DFT results

Sr2CaPt4Ga3 (space group P-4m2) by HSE06 -> N(E) within ~0.4 eV of EF 0.404 states/eV per atom
MgSc3Au2 (space group Pmc21), Sn substituting for Mg, 1 in 4 by HSE06 -> N(E) within ~0.4 eV of EF 0.427 states/eV per atom
Ca6Pd5Ag (space group Cmmm), neutral vacancy on the palladium sublattice (V_Pd) (site 3 of 3), supercell of 36 atoms by optB88-vdW -> N(E) within ~0.4 eV of EF 0.367 states/eV per atom
Sc2Zr2BiAs (space group I4mm), neutral Sc vacancy (9-fold site), 30-atom cell by vdW-DF3-opt2 -> N(E) within ~0.4 eV of EF 0.851 states/eV per atom